| crystal | space group | system | functional | ⟨dNN⟩ [Å] | film thickness (nucleus to nucleus) [Å] | shortest interatomic distance [Å] |
|---|---|---|---|---|---|---|
| DyCd2(11-20) slab | P6/mmm | d_slab = 7.4 Å | DFT-PBEsol | 2.985 | 5.047 | 2.840 |